Computed values

formula  space group  theory  result  observed
MnGaBrCl$_4$  C2/m, no. 12  r2SCAN+U+rVV10 shifted to the HSE06 gap  n(0) 1.75; electronic contribution to the dielectric constant 3.07; refractive index at 589 nm 1.78; static electronic birefringence 0.086; Δn at 589 nm 0.098; ν$_d$ 33  -
Ca$_2$CmO$_4$  Pbam, no. 55  r2SCAN shifted to the HSE06 gap  n(0) 2.14; electronic contribution to the dielectric constant 4.60; refractive index at 589 nm 2.40; static electronic birefringence 0.282; Δn at 589 nm 0.483; photon energy at which the direct absorption coefficient reaches 1 μm⁻¹ 1.91 eV  -
KTlBr$_2$  P4/mmm, no. 123  r2SCAN shifted to the HSE06 gap+SOC  n(0) 1.98; electronic contribution to the dielectric constant 3.91; refractive index at 589 nm 2.09; static electronic birefringence 0.007; Δn at 589 nm 0.005; photon energy at which the direct absorption coefficient reaches 1 μm⁻¹ 2.70 eV  -
V3O5  P-1  r2SCAN+U shifted to the HSE06 gap  n(0) 2.63; electronic contribution to the dielectric constant 6.92; refractive index at 589 nm 3.31; static electronic birefringence 0.291; Δn at 589 nm 0.733; photon energy at which the direct absorption coefficient reaches 1 μm⁻¹ 1.88 eV  V3O5 (semiconducting low-temperature phase, P2/c): electronic permittivity = 3.3 (single crystal, 296 K, reflectance spectra)
CuSe$_3$O$_9$  Cc, no. 9  r2SCAN shifted to the HSE06 gap  n(0) 1.78; electronic contribution to the dielectric constant 3.17; refractive index at 589 nm 1.82; static electronic birefringence 0.114; Δn at 589 nm 0.127; ν$_d$ 31  -
K$_3$Mn$_2$GeCl$_9$  P$\bar{3}$m1, no. 164  r2SCAN+U+rVV10 shifted to the HSE06 gap  n(0) 1.85; electronic contribution to the dielectric constant 3.42; refractive index at 589 nm 1.90; static electronic birefringence 0.000; Δn at 589 nm 0.003; ν$_d$ 21  -
C$_8$H$_{13}$NO$_5$S  Cmc2$_1$, no. 36  r2SCAN+rVV10 shifted to the HSE06 gap  n(0) 1.64; electronic contribution to the dielectric constant 2.69; refractive index at 589 nm 1.66; static electronic birefringence 0.096; Δn at 589 nm 0.105; ν$_d$ 47  -
C$_8$H$_{18}$N$_2$O$_9$  P2/c, no. 13  r2SCAN+rVV10 shifted to the HSE06 gap  n(0) 1.57; electronic contribution to the dielectric constant 2.46; refractive index at 589 nm 1.58; static electronic birefringence 0.159; Δn at 589 nm 0.167; ν$_d$ 66  -
Sr$_2$Ta$_2$O$_7$  Fd$\bar{3}$m, no. 227  r2SCAN shifted to the HSE06 gap  n(0) 2.04; electronic contribution to the dielectric constant 4.18; refractive index at 589 nm 2.10; ν$_d$ 28; photon energy at which the direct absorption coefficient reaches 1 μm⁻¹ 3.74 eV; calculated onset–gap separation (E$_{onset}$ − E$_{gap}$) 0.66 eV  -
Tl$_3$Mg$_2$SbS$_6$  C2/m, no. 12  r2SCAN shifted to the HSE06 gap+SOC  n(0) 3.10; electronic contribution to the dielectric constant 9.62; refractive index at 589 nm 3.17; static electronic birefringence 0.657; Δn at 589 nm 0.185; photon energy at which the direct absorption coefficient reaches 1 μm⁻¹ 0.59 eV  -
Mn$_2$Si$_2$O$_7$  C2/m, no. 12  r2SCAN+U shifted to the HSE06 gap  n(0) 1.88; electronic contribution to the dielectric constant 3.53; refractive index at 589 nm 1.93; static electronic birefringence 0.232; Δn at 589 nm 0.266; ν$_d$ 21  -
CH$_5$O$_3$P  P2$_1$/c, no. 14  r2SCAN+rVV10 shifted to the HSE06 gap  n(0) 1.53; electronic contribution to the dielectric constant 2.33; refractive index at 589 nm 1.54; static electronic birefringence 0.004; Δn at 589 nm 0.005; ν$_d$ 81  -
In$_2$S$_5$  Cc, no. 9  r2SCAN+rVV10 shifted to the HSE06 gap  n(0) 2.59; electronic contribution to the dielectric constant 6.70; refractive index at 589 nm 2.86; static electronic birefringence 0.205; Δn at 589 nm 0.288; photon energy at which the direct absorption coefficient reaches 1 μm⁻¹ 2.04 eV  -
KBa$_2$Ga$_2$F$_{11}$  I4/mmm, no. 139  r2SCAN shifted to the HSE06 gap  n(0) 1.45; electronic contribution to the dielectric constant 2.09; refractive index at 589 nm 1.45; static electronic birefringence 0.004; Δn at 589 nm 0.004; ν$_d$ 99  -
RbK2GeSe3  C2/m, #12  r2SCAN+rVV10 shifted to the HSE06 gap  n(0) 2.09; electronic contribution to the dielectric constant 4.37; refractive index at 589 nm 2.22; static electronic birefringence 0.082; Δn at 589 nm 0.060; ν$_d$ 9.6  -
C$_8$H$_5$LiO$_4$  P2$_1$/c, no. 14  r2SCAN+rVV10 shifted to the HSE06 gap  n(0) 1.80; electronic contribution to the dielectric constant 3.25; refractive index at 589 nm 1.86; static electronic birefringence 0.438; Δn at 589 nm 0.497; ν$_d$ 20  -
YP5O14  C2/c  r2SCAN shifted to the HSE06 gap  n(0) 1.59; electronic contribution to the dielectric constant 2.54; refractive index at 589 nm 1.61; static electronic birefringence 0.027; Δn at 589 nm 0.029; ν$_d$ 80  -
PtPuBr$_6$  C2/m, no. 12  r2SCAN+rVV10 shifted to the HSE06 gap  n(0) 2.84; electronic contribution to the dielectric constant 8.07; static electronic birefringence 1.537; Δn at 589 nm 2.167; photon energy at which the direct absorption coefficient reaches 1 μm⁻¹ 1.18 eV; calculated onset–gap separation (E$_{onset}$ − E$_{gap}$) 0.02 eV  -
Na$_2$PdCl$_4$  P4/ncc, no. 130  r2SCAN shifted to the HSE06 gap  n(0) 1.76; electronic contribution to the dielectric constant 3.10; refractive index at 589 nm 1.81; static electronic birefringence 0.232; Δn at 589 nm 0.270; ν$_d$ 22  -
CsMg3ZnAs3  Pmm2  r2SCAN+rVV10 shifted to the HSE06 gap  n(0) 2.76; electronic contribution to the dielectric constant 7.59; refractive index at 589 nm 3.12; static electronic birefringence 0.069; Δn at 589 nm 0.071; photon energy at which the direct absorption coefficient reaches 1 μm⁻¹ 1.89 eV  -
BaCu$_2$GeSeS$_3$  P1, no. 1  r2SCAN shifted to the HSE06 gap  n(0) 2.43; electronic contribution to the dielectric constant 5.91; refractive index at 589 nm 2.61; static electronic birefringence 0.121; Δn at 589 nm 0.172; photon energy at which the direct absorption coefficient reaches 1 μm⁻¹ 2.49 eV  -
C$_{11}$H$_7$Co$_2$N$_3$O$_7$  P$\bar{1}$, no. 2  r2SCAN+rVV10 shifted to the HSE06 gap  n(0) 1.76; electronic contribution to the dielectric constant 3.09; refractive index at 589 nm 1.79; static electronic birefringence 0.244; Δn at 589 nm 0.263; ν$_d$ 32  -
Cs$_4$KNaSb$_2$  P$\bar{6}$m2, no. 187  r2SCAN+rVV10 shifted to the HSE06 gap  n(0) 2.59; electronic contribution to the dielectric constant 6.71; refractive index at 589 nm 2.87; static electronic birefringence 0.026; Δn at 589 nm 0.708; photon energy at which the direct absorption coefficient reaches 1 μm⁻¹ 1.27 eV  -
Sc$_6$SeO$_{12}$  R$\bar{3}$, no. 148  r2SCAN shifted to the HSE06 gap  n(0) 2.03; electronic contribution to the dielectric constant 4.13; refractive index at 589 nm 2.07; static electronic birefringence 0.033; Δn at 589 nm 0.034; ν$_d$ 38  -
Ca4N2Te  Cmcm  r2SCAN shifted to the HSE06 gap  n(0) 2.51; electronic contribution to the dielectric constant 6.29; refractive index at 589 nm 2.95; static electronic birefringence 0.032; Δn at 589 nm 0.367; photon energy at which the direct absorption coefficient reaches 1 μm⁻¹ 1.71 eV  -
K$_3$TlF$_4$  I4/mmm, no. 139  r2SCAN shifted to the HSE06 gap+SOC  n(0) 1.60; electronic contribution to the dielectric constant 2.57; refractive index at 589 nm 1.63; static electronic birefringence 0.021; Δn at 589 nm 0.027; ν$_d$ 28  -
CsZnGaF6  Imma  r2SCAN shifted to the HSE06 gap  n(0) 1.47; electronic contribution to the dielectric constant 2.16; refractive index at 589 nm 1.48; static electronic birefringence 0.004; Δn at 589 nm 0.004; ν$_d$ 95  -
TbPS$_4$  I4$_1$/acd, no. 142  r2SCAN shifted to the HSE06 gap  n(0) 2.36; electronic contribution to the dielectric constant 5.56; refractive index at 589 nm 2.47; static electronic birefringence 0.048; Δn at 589 nm 0.055; ν$_d$ 17  -
KHf$_2$N$_3$  Cmcm, no. 63  r2SCAN shifted to the HSE06 gap  n(0) 2.50; electronic contribution to the dielectric constant 6.23; refractive index at 589 nm 2.62; static electronic birefringence 0.094; Δn at 589 nm 0.349; photon energy at which the direct absorption coefficient reaches 1 μm⁻¹ 1.74 eV  -
C$_{33}$H$_{33}$Fe$_3$MoO$_3$P$_3$  R3, no. 146  r2SCAN+rVV10 shifted to the HSE06 gap  n(0) 1.90; electronic contribution to the dielectric constant 3.60; refractive index at 589 nm 1.94; static electronic birefringence 0.095; Δn at 589 nm 0.114; ν$_d$ 26  -
C20H17NO8S2  P1  r2SCAN+rVV10 shifted to the HSE06 gap  n(0) 1.75; electronic contribution to the dielectric constant 3.05; refractive index at 589 nm 1.79; static electronic birefringence 0.308; Δn at 589 nm 0.351; ν$_d$ 21  -
Ba2MnIrO6  Fm-3m  r2SCAN+U shifted to the HSE06 gap  n(0) 2.73; electronic contribution to the dielectric constant 7.48; refractive index at 589 nm 2.85; photon energy at which the direct absorption coefficient reaches 1 μm⁻¹ 0.91 eV; calculated onset–gap separation (E$_{onset}$ − E$_{gap}$) 0.09 eV; photon energy at which the direct absorption coefficient reaches 10 μm⁻¹ 2.48 eV  -